Simulation summary

Compound  Symmetry  Functional  Result
Sc6SnAs2Te3  C2/m  r²SCAN  mean Bader basin volume V$_{Bader}$ of Sc 12.1 Å^3; mean Bader basin volume V$_{Bader}$ of Sn 36.7 Å^3; mean Bader basin volume V$_{Bader}$ of As 32.1 Å^3; mean Bader basin volume V$_{Bader}$ of Te 37.7 Å^3
PdV$_{2}$O$_{6}$  #12  r²SCAN  mean Bader basin volume V$_{Bader}$ of Pd 13.5 Å^3; mean Bader basin volume V$_{Bader}$ of V 6.7 Å^3; mean Bader basin volume V$_{Bader}$ of O 12.2 Å^3
LiAcUO$_{5}$  #15  r²SCAN  mean Bader basin volume V$_{Bader}$ of Li 3.2 Å^3; mean Bader basin volume V$_{Bader}$ of Ac 22.8 Å^3; mean Bader basin volume V$_{Bader}$ of U 14.1 Å^3; mean Bader basin volume V$_{Bader}$ of O 16.0 Å^3
Rb$_{2}$Cu$_{2}$VTe$_{4}$  #21  r²SCAN+rVV10  mean Bader basin volume V$_{Bader}$ of Rb 28.1 Å^3; mean Bader basin volume V$_{Bader}$ of Cu 16.4 Å^3; mean Bader basin volume V$_{Bader}$ of V 12.7 Å^3; mean Bader basin volume V$_{Bader}$ of Te 41.7 Å^3